| formula | symmetry | theory | remark | formation energy [eV per atom] |
|---|---|---|---|---|
| AsP<sub>7</sub>S<sub>12</sub> | No. 1 | r2SCAN+D3(BJ) | - | -0.25 |
| Al<sub>2</sub>Ga<sub>2</sub>PSb<sub>3</sub> | No. 42 | PBEsol | - | -0.18 |
| In<sub>2</sub>NiPdTi<sub>2</sub>Zn<sub>2</sub> | No. 115 | PBEsol | - | -0.29 |
| Cs4Mg2SnSi | Amm2 | PBEsol | - | -0.07 |
| AgAuPd<sub>2</sub>Si<sub>4</sub>Sr<sub>2</sub> | No. 21 | LDA | doubtful: it includes the strain energy of another functional's geometry | -0.65 |
| CsInS<sub>2</sub> | No. 166 | vdW-DF2 | - | -1.12 |
| BeHg<sub>2</sub>Se<sub>3</sub> | No. 36 | MACE-MPA-0+D3(BJ) (machine-learned potential) | - | -0.38 |
| Cl<sub>3</sub>HgILi<sub>2</sub> | No. 1 | r2SCAN+D3(BJ) | doubtful: it includes the strain energy of another functional's geometry | -1.44 |